Simulation summary

AlPSiS [P3m1], freestanding sheet, 2L by rVV10 -> cleavage energy 0.35 J/m²
Hf4Zr2FeAs2 [Amm2] by PET-OMat-S (machine-learned potential) -> bulk modulus 126 GPa
rhombohedral antimony tritelluride by rVV10 -> theoretical gap between filled and empty levels 0.039 eV
CeMo2CSi2 [P4/mmm], Ga substituting for Si, 1 in 8 by DFT-PBEsol -> density of states within about 0.4 eV of the Fermi level 1.254 states/eV per atom
La3Zn2Ga [P4/mmm], Li substituting for Zn, 1 in 8 by HISS -> density of states within about 0.4 eV of the Fermi level 0.715 states/eV per atom
Cu3Nb2O8 [P-1], Cu-site Au (site 1 of 2), 1-in-6 replacement by r2SCAN+rVV10 (remark: not the ground state) -> net spin moment of the cell 4 μB, largest spin moment on one atom 0.665 μB
SrNiSi2, (11-20) slab, ca. 10 Å thick, in the ordered crystal's own setting, outermost Ni sites occupied by Ir by DFT-r2SCAN -> theoretical band gap 0.00 eV
TaWN2 [Cmc21] by DFT-PBEsol -> density of states within about 0.4 eV of the Fermi level 0.398 states/eV per atom